amorphous SiO2 with 4.1 OH per 100 Å² of surface, reaction O-H* + Ru(EtCp)2 → O-Ru(EtCp)* + EtCpH (Ru(EtCp)2 = bis(ethylcyclopentadienyl)ruthenium) at a full inhibitor layer of trimethoxy(phenyl)silane (bound by SiPh(OMe)3 + H* → SiC8H11O2* + CH4O; 2.1 per nm²), less one molecule per cell,, A = 1.45 nm², P = 10 Pa by transition-state theory on rev-vdW-DF2//r2SCAN+rVV10 (remark: not checked against measurements; one patch of a glass that a learned potential made; the reference layer relaxed to a lower form; the slab has a lower form; with estimated vibrations) => Arrhenius activation energy at 250 °C, relative to the adsorbed state 1.79 eV, log10 of the surface reaction rate constant relative to the adsorbed state, k in s⁻¹, T = 250 °C -4.4, log10(k_−1/s⁻¹) for the reverse step at 250 °C 7.3, k_B T² d ln k_des/dT for the gaseous product at 250 °C 1.64 eV, log10[k_des(product) (s⁻¹)] at 250 °C 0.1, log10(r_fwd / s⁻¹) per site at 250 °C, reverse reaction neglected -11.2